Simulation summary

Within HSE06 hybrid DFT, Pb2GeSn [#166] is found to have a calculated band gap of 0.00 eV.
KLuO2 [R3m] was studied in DFT (PBEsol), where its long-wavelength refractive index (mean over directions) equals 1.929 and its birefringence (extraordinary less ordinary index) equals -0.145.